Computed values

CrCo2Ge (#123), +1.6% (110) biaxial strain, out-of-plane dimension fixed by r2SCAN meta-GGA -> magnetic moment per atom 1.00 μB/atom
Cd2HgSnTe4 (P1) by HSE06 hybrid DFT -> effective mass of electrons 0.17 m_e
C12H12N2S2 (#2), 3 GPa by B3PW91 -> computed bandgap energy 3.56 eV
TaSn2Pt2Se10 (#12) by SCAN+rVV10 (remark: doubtful: it includes the strain energy of another functional's geometry) -> E_form -0.45 eV atom⁻¹
half-Heusler ScAuSn (#216) by HSEsol -> computed bandgap energy 0.30 eV
Pt7Co (#139) by r2SCAN meta-GGA (remark: not the ground state) -> electronic density of states near the Fermi level (within about 0.4 eV) 1.107 states/eV per atom, isotropic shear modulus μ (Hill approximation) 79.71 GPa, VRH-averaged elastic modulus E 216.8 GPa, highest spin magnetic moment among all atomic sites 2.402 μB, Poisson's ratio (Voigt–Reuss–Hill average) 0.360, longitudinal wave velocity of the polycrystalline aggregate 4.291 km/s
Hf3Zr3PtSb2 (#189) by r2SCAN meta-GGA -> lattice parameter along the a axis 7.791 Å, length of lattice vector c 3.696 Å, calculated density 10.66 g cm⁻³, mean nearest-neighbour distance 2.854 Å, min. Hf–1NN distance 2.679 Å, maximum distance from Hf to its first-shell neighbors 2.679 Å
KMnCl3 (Pm-3m), -2% biaxial strain in the (111) plane by PBEsol+U -> volume 24.6 Å³ per atom
PbBi2O6 (#162) by PET-OMat-S (machine-learned potential) -> C44 32.19 GPa, Poisson's ratio (Voigt–Reuss–Hill average) 0.301, longitudinal wave velocity of the polycrystalline aggregate 3.865 km/s, transverse sound velocity vt of the polycrystalline aggregate 2.062 km/s, θD from elastic constants 268.0 K
Ti3NbC3 (#63) by SOGGA -> electronic density of states near the Fermi level (within about 0.4 eV) 0.373 states/eV per atom
Sc3Y2Ga2N7 (#160), biaxial ε∥ = +2.4%, (0001) plane by HSE06 hybrid DFT -> computed bandgap energy 1.43 eV
CrTiNbN3 (#156), biaxial ε∥ = +2.25%, (10-10) plane by DFT-LDA -> electronic density of states near the Fermi level (within about 0.2 eV) 0.522 states/eV per atom, spin polarisation near the Fermi level 10.71 %, highest spin magnetic moment among all atomic sites 2.151 μB